Task: estimate the r2SCAN meta-GGA result for IrCu2Ag in P4mm.
Answer: ρ_calc 13.09 g/cm3, energy relative to competing phases 34 meV atom⁻¹, cohesive energy per atom 4.41 eV per atom and density of states at the Fermi level 0.43 per eV per atom

Task: estimate the r2SCAN meta-GGA result for CaIn2TiO6 in R3.
Answer: ρ_calc 5.52 g/cm3, energy relative to competing phases 95 meV atom⁻¹ and cohesive energy per atom 5.41 eV per atom

Q: What does r2SCAN meta-GGA give for Al3Si in P4/mmm?
A: The ρ_calc is 2.85 g/cm3, the energy relative to competing phases is 225 meV atom⁻¹, the cohesive energy per atom is 3.64 eV per atom and the density of states at the Fermi level is 0.38 per eV per atom.

Q: What does r2SCAN meta-GGA give for MnFeSi5 in Cmcm?
A: The ρ_calc is 4.57 g/cm3, the energy relative to competing phases is 80 meV atom⁻¹, the cohesive energy per atom is 4.61 eV per atom and the density of states at the Fermi level is 0.28 per eV per atom.

Q: What does r2SCAN meta-GGA give for SrNi2Si in Pmmn?
A: The ρ_calc is 5.28 g/cm3, the cohesive energy per atom is 4.45 eV per atom and the density of states at the Fermi level is 0.335 per eV per atom.

Q: What does r2SCAN+U give for FeMoO3 in P-1?
A: The ρ_calc is 5.85 g/cm3 and the energy relative to competing phases is 76 meV atom⁻¹.

Q: What does r2SCAN meta-GGA give for Ti3Cr2MnGe3 in Amm2?
A: The ρ_calc is 6.36 g/cm3, the energy relative to competing phases is 14 meV atom⁻¹, the cohesive energy per atom is 4.47 eV per atom and the density of states at the Fermi level is 0.42 per eV per atom.

Task: estimate the r2SCAN+U+rVV10 result for CoSnO4 in P2/m.
Answer: ρ_calc 6.07 g/cm3 and energy relative to competing phases 105 meV atom⁻¹

Task: estimate the r2SCAN meta-GGA result for Ba2MgTeO6 in Fm-3m.
Answer: ρ_calc 6.44 g/cm3, energy relative to competing phases -77 meV atom⁻¹ and cohesive energy per atom 5.03 eV per atom

Task: estimate the r2SCAN+rVV10 result for Ag2S2O5 in P21/m.
Answer: ρ_calc 4.66 g/cm3, energy relative to competing phases 126 meV atom⁻¹ and cohesive energy per atom 3.84 eV per atom

Q: What does r2SCAN meta-GGA give for Be7Si2O11 in Pna21?
A: The ρ_calc is 3.03 g/cm3, the energy relative to competing phases is 59 meV atom⁻¹ and the cohesive energy per atom is 6.28 eV per atom.

Q: What does r2SCAN+rVV10 give for CuSn2O3 in I4/mmm?
A: The ρ_calc is 7.62 g/cm3, the energy relative to competing phases is 254 meV atom⁻¹, the cohesive energy per atom is 4.48 eV per atom and the density of states at the Fermi level is 0.07 per eV per atom.

Task: estimate the r2SCAN meta-GGA result for ScAgSn in P4/nmm (no spin).
Answer: ρ_calc 6.96 g/cm3, cohesive energy per atom 3.86 eV per atom and density of states at the Fermi level 0.261 per eV per atom

Q: What does r2SCAN+rVV10 give for PNF2 in Cmc21?
A: The ρ_calc is 2.61 g/cm3, the energy relative to competing phases is -82 meV atom⁻¹ and the cohesive energy per atom is 4.49 eV per atom.
Measurements on PNF2 (monoclinic, P21/c) find a density of 2.239 g/cm³ (293 K).

Task: estimate the r2SCAN+rVV10 result for Sc(AsF6)F2 in Pmn21.
Answer: ρ_calc 2.95 g/cm3, energy relative to competing phases 6 meV atom⁻¹ and cohesive energy per atom 4.49 eV per atom

Q: What does r2SCAN meta-GGA give for W3Sn2 in P-3m1?
A: The ρ_calc is 11.41 g/cm3, the energy relative to competing phases is 52 meV atom⁻¹, the cohesive energy per atom is 6.03 eV per atom and the density of states at the Fermi level is 0.27 per eV per atom.

Q: What does r2SCAN meta-GGA give for hexagonal LiIO3?
A: The ρ_calc is 4.52 g/cm3 and the cohesive energy per atom is 3.27 eV per atom.
Measurements on it find a density of 4.5 g/cm³ (α, hexagonal, 293 K).

Task: estimate the r2SCAN meta-GGA result for Cr3Fe3BeGe2 in P-62m.
Answer: ρ_calc 6.77 g/cm3, cohesive energy per atom 3.94 eV per atom and density of states at the Fermi level 0.592 per eV per atom

Task: estimate the r2SCAN+rVV10 result for AgCu2Se2 in P21/m.
Answer: ρ_calc 7.04 g/cm3, cohesive energy per atom 3.49 eV per atom and density of states at the Fermi level 0.483 per eV per atom

Q: What does r2SCAN+rVV10 give for Co2Zn3Sb4 in C2/m?
A: The ρ_calc is 7.67 g/cm3, the energy relative to competing phases is 123 meV atom⁻¹, the cohesive energy per atom is 2.91 eV per atom and the density of states at the Fermi level is 0.14 per eV per atom.

Task: estimate the r2SCAN+rVV10 result for In2SnO5 in P-1 (ISPIN = 1).
Answer: ρ_calc 7.12 g/cm3 and cohesive energy per atom 4.66 eV per atom

Task: estimate the r2SCAN+U result for MnIr2O5 in Pmn21.
Answer: ρ_calc 9.98 g/cm3, energy relative to competing phases 66 meV atom⁻¹ and density of states at the Fermi level 0.35 per eV per atom

Q: What does r2SCAN meta-GGA give for Mn3Fe2SiC in Fd-3m?
A: The ρ_calc is 6.69 g/cm3, the energy relative to competing phases is 58 meV atom⁻¹, the cohesive energy per atom is 4.60 eV per atom and the density of states at the Fermi level is 0.67 per eV per atom.

Q: What does r2SCAN+U+rVV10 give for MoNBr2 in Ama2?
A: The ρ_calc is 4.74 g/cm3 and the energy relative to competing phases is 292 meV atom⁻¹.